Q: What does r2SCAN give for a neutral Hf vacancy (site 3 of 3) in a sheet of Hf2SSe3 (36-atom cell) (remark: doubtful: the moment doesn't fit the electron count, so bands are partly filled on this k-mesh)?
A: The net magnetic moment of the simulation cell (spin only) is 3.052 Bohr magnetons and the maximum site-projected spin moment is 0.402 Bohr magnetons.

Task: estimate the r²SCAN+rVV10 result for Mg-site Co (CoMg) (site 2 of 2) in beta-MgMoO4 (1/8 substitution).
Answer: net magnetic moment of the simulation cell (spin only) 3 Bohr magnetons and maximum site-projected spin moment 2.619 Bohr magnetons

Q: What does r2SCAN give for Ta-site Cd (CdTa) in ferroelectric LiTaO3 (R3c) (1/8 substitution) (remark: doubtful)?
A: The net magnetic moment of the simulation cell (spin only) is 1 Bohr magnetons.

Q: What does PBEsol give for I substituting for S in IrSF (R3m) (1 in 16)?
A: The net magnetic moment of the simulation cell (spin only) is 0.942 Bohr magnetons and the maximum site-projected spin moment is 0.207 Bohr magnetons.

Q: What does PBEsol give for Zn-site Fe (FeZn) in wurtzite ZnTe (P6_3mc) (12.5% Fe-doped)?
A: The net magnetic moment of the simulation cell (spin only) is 4 Bohr magnetons and the maximum site-projected spin moment is 3.179 Bohr magnetons.

Q: What does HSE06 give for the neutral Se vacancy (VSe) (next to 3 Co) in Sr2CoZnO2Se2 (Cm) (periodic cell with 32 atoms)?
A: The net magnetic moment of the simulation cell (spin only) is 0.000 Bohr magnetons and the maximum site-projected spin moment is 2.401 Bohr magnetons.

Task: estimate the PBEsol result for O-site N (NO) (4-fold site) in In6WO12 (R-3) (8.33% N-doped).
Answer: net magnetic moment of the simulation cell (spin only) 1 Bohr magnetons and maximum site-projected spin moment 0.465 Bohr magnetons

Q: What does r²SCAN-L give for Si-site Rh (RhSi) in Zn2SiO4 (I-42d) (1/6 substitution)?
A: The net magnetic moment of the simulation cell (spin only) is 1 Bohr magnetons and the maximum site-projected spin moment is 0.538 Bohr magnetons.

Q: What does PBEsol give for the neutral Y vacancy (VY) in La2YLu3O9 (P3m1) (periodic cell with 60 atoms)?
A: The net magnetic moment of the simulation cell (spin only) is 3 Bohr magnetons and the maximum site-projected spin moment is 0.326 Bohr magnetons.

Q: What does MS1 give for a neutral As-on-S antisite defect (AsS) in LaAsS (Pnma) (periodic cell with 48 atoms)?
A: The net magnetic moment of the simulation cell (spin only) is 0.997 Bohr magnetons and the maximum site-projected spin moment is 0.256 Bohr magnetons.

Q: What does r²SCAN+rVV10 give for vanadium-site Se (Se_V) in scheelite-type ScVO4 (I4_1/a) (1/8 substitution)?
A: The net magnetic moment of the simulation cell (spin only) is 1 Bohr magnetons and the maximum site-projected spin moment is 0.743 Bohr magnetons.

Task: estimate the HSE12s result for Pt-site Fe (FePt) (next to 3 Ca, 3 In, 1 La and 4 Pt) in CaLaPt4In2 (P-6m2) (1/16 substitution) (remark: doubtful).
Answer: net magnetic moment of the simulation cell (spin only) 3.553 Bohr magnetons

Task: estimate the HSE06 result for a neutral Gd-on-Sr antisite defect (GdSr) in SrGd2O4 (Fd-3m) (periodic cell with 28 atoms) (remark: doubtful).
Answer: net magnetic moment of the simulation cell (spin only) 63.5 Bohr magnetons and maximum site-projected spin moment 6.869 Bohr magnetons

Q: What does TM give for Ga-site Ni (NiGa) in GaS (R-3m) (1/14 substitution)?
A: The net magnetic moment of the simulation cell (spin only) is 1 Bohr magnetons and the maximum site-projected spin moment is 0.712 Bohr magnetons.

Task: estimate the r2SCAN result for O-site As (AsO) in SbFeO2F2 (C2/c) (1/12 substitution) (remark: doubtful: the moment doesn't fit the electron count, so bands are partly filled on this k-mesh).
Answer: net magnetic moment of the simulation cell (spin only) 0.818 Bohr magnetons and maximum site-projected spin moment 3.961 Bohr magnetons

Task: estimate the PBEsol result for the neutral Ga vacancy (VGa) (site 3 of 5) in ordered Ga0.875Al0.125P (Pm) (periodic cell with 32 atoms) (remark: doubtful).
Answer: net magnetic moment of the simulation cell (spin only) 0.404 Bohr magnetons and maximum site-projected spin moment 0.080 Bohr magnetons

Q: What does r²SCAN+rVV10 give for S substituting for P (site 2 of 5) in In6AlP5Sb2 (R3m) (20% S) (remark: doubtful)?
A: The net magnetic moment of the simulation cell (spin only) is 0.136 Bohr magnetons and the maximum site-projected spin moment is 0.048 Bohr magnetons.

Task: estimate the rev-vdW-DF2 result for the neutral S vacancy (VS) (site 1 of 8) in Ti2SnPtS8 (P3m1) (periodic cell with 36 atoms) (remark: doubtful: the moment doesn't fit the electron count, so bands are partly filled on this k-mesh).
Answer: net magnetic moment of the simulation cell (spin only) 1.853 Bohr magnetons and maximum site-projected spin moment 0.478 Bohr magnetons

Q: What does r²SCAN+D3(BJ) give for the neutral In vacancy (VIn) (site 1 of 6) in In3Se2S (P3m1) (periodic cell with 36 atoms) (remark: doubtful: the moment doesn't fit the electron count, so bands are partly filled on this k-mesh)?
A: The net magnetic moment of the simulation cell (spin only) is 0.556 Bohr magnetons and the maximum site-projected spin moment is 0.071 Bohr magnetons.

Q: What does optPBE-vdW give for Sb substituting for Sn in Ag2MnSnS4 (I-4) (1 in 4) (remark: doubtful)?
A: The net magnetic moment of the simulation cell (spin only) is 0.333 Bohr magnetons and the maximum site-projected spin moment is 4.131 Bohr magnetons.

Q: What does MS1 give for Pt-site Ni (NiPt) (next to 2 Cu and 10 Pt) in Pt8Cu (I4/mmm) (12.5% Ni-doped) (remark: doubtful)?
A: The net magnetic moment of the simulation cell (spin only) is 1.708 Bohr magnetons.

Q: What does r2SCAN give for As substituting for V in MgVO3 (Cmcm) (1 in 6)?
A: The net magnetic moment of the simulation cell (spin only) is 4 Bohr magnetons and the maximum site-projected spin moment is 0.789 Bohr magnetons.

Q: What does r²SCAN+rVV10 give for a neutral vanadium-on-Ac antisite defect in AcZn2VN4 (I-42m) (periodic cell with 32 atoms)?
A: The net magnetic moment of the simulation cell (spin only) is 2 Bohr magnetons and the maximum site-projected spin moment is 1.451 Bohr magnetons.

Task: estimate the PBEsol+SOC result for Ag-site Co (CoAg) in delafossite AgAlO2 (R-3m) (1/7 substitution).
Answer: net magnetic moment of the simulation cell (spin only) 1.995 Bohr magnetons, maximum site-projected spin moment 1.945 Bohr magnetons and largest single-atom μ_orb (magnitude) 0.036 Bohr magnetons